{"formula": "orthorhombic ordered Ge₀.₂₅Si₀.₇₅O₂", "sg": "#65", "case": "+3% biaxial strain in the (001) plane, other dimensions held", "xc": "PBE", "calculated E_gap [eV]": 3.16}
{"formula": "orthorhombic Mn-Fe-Pt-Co compound MnFe₂Pt₂Co₇", "sg": "#25", "xc": "PBEsol", "calculated E_gap [eV]": 0.00}
{"formula": "trigonal Al₃P₂As", "sg": "#156", "xc": "GW (G₀W₀@PBE)", "calculated E_gap [eV]": 1.98}
{"formula": "rhombohedral GaBNP", "sg": "#160", "case": "on the lattice of AlBNP", "xc": "PBE+D3", "calculated E_gap [eV]": 0.85}